Simulation summary

Task: estimate the r2SCAN result for a neutral Sc-on-Nb antisite in ScNbC2 (R-3m) (28-atom cell, from the pure elements).
Answer: formation energy E$_f$ 1.25 eV

Task: estimate the r2SCAN result for Zr$_{\mathrm{V}}$ (q = 0) in MgCu2-type ZrV$_2$ (V-rich case, periodic cell with 24 atoms).
Answer: formation energy E$_f$ 0.34 eV

Q: What does LDA give for V$_{\mathrm{P}}$ (q = 0) in Cs$_4$PBr (R$\bar{3}$m, rhombohedral) (relative to the pure elements, supercell of 24 atoms) (remark: doubtful: it includes the strain energy of another functional's geometry)?
A: The formation energy E$_f$ is 1.04 eV.

Q: What does MACE-MPA-0 (machine-learned potential) give for V$_{\mathrm{O}}$ (q = 0) in C-type Sc$_2$O$_3$ (Sc-rich case, periodic cell with 40 atoms)?
A: The formation energy E$_f$ is 0.07 eV.

Q: What does r2SCAN+rVV10 give for V$_{\mathrm{Sn}}$ (q = 0) (site 1 of 3) in ordered Sn$_{0.375}$Si$_{0.125}$Ge$_{0.5}$ (P3m1, trigonal) (relative to the pure elements, supercell of 32 atoms) (remark: doubtful: it includes the strain energy of another functional's geometry)?
A: The formation energy E$_f$ is 3.22 eV.

Q: What does PET-OMat-S+D3(BJ) (machine-learned potential) give for a neutral Cd vacancy in rhombohedral PbCdI4 (#166) (vs. pure elements, 24 atoms/cell)?
A: The formation energy E$_f$ is 3.21 eV.

Q: What does r2SCAN give for V$_{\mathrm{I}}$ (q = 0) (site 2 of 2) in TlPbI$_3$ (Cmcm, orthorhombic) (relative to the pure elements, supercell of 30 atoms)?
A: The formation energy E$_f$ is 2.68 eV.

Task: estimate the PBEsol result for Sb$_{\mathrm{Ge}}$ (q = 0) (site 2 of 2) in Ge$_2$Sb$_2$Te$_5$ (Cm, monoclinic) (relative to the pure elements, supercell of 36 atoms).
Answer: formation energy E$_f$ -0.02 eV

Task: estimate the PET-OMat-S (machine-learned potential) result for V$_{\mathrm{Ga}}$ (q = 0) in GaAs (As-rich case, periodic cell with 32 atoms).
Answer: formation energy E$_f$ 2.29 eV

Q: What does LDA give for V$_{\mathrm{N}}$ (q = 0) (site 2 of 6) in In$_3$GaAl$_2$N$_6$ (P3m1, trigonal) (relative to the pure elements, supercell of 36 atoms) (remark: doubtful: it includes the strain energy of another functional's geometry)?
A: The formation energy E$_f$ is 4.11 eV.

Task: estimate the PET-OMat-S (machine-learned potential) result for Cu$_{\mathrm{Al}}$ (q = 0) in Cu$_3$Al (P4/mmm, tetragonal) (Cu-rich case, periodic cell with 32 atoms).
Answer: formation energy E$_f$ -0.04 eV

Q: What does r2SCAN give for Ge$_{\mathrm{i}}$ (q = 0) in ordered Si$_{0.5}$Ge$_{0.5}$ (Pm, monoclinic) (Si-rich case, periodic cell with 32 atoms) (remark: doubtful: it includes the strain energy of another functional's geometry)?
A: The formation energy E$_f$ is 3.54 eV.